First-principles data

[ωB97X-D3(BJ)] gaseous CoCp(C2Me2)(CO)⁺, doublet, cation of: (2-butyne)(carbonyl)(cyclopentadienyl)cobalt: Hirshfeld atomic charge of Co = 0.19 e, Cp ligand charge (Hirshfeld) = 0.32 e, Hirshfeld charge on the 2-butyne ligand = 0.33 e, net Hirshfeld charge on coordinated CO = 0.16 e, net Hirshfeld spin population at the Co site = 0.97, total Hirshfeld spin population of the C5H5 fragment = 0.00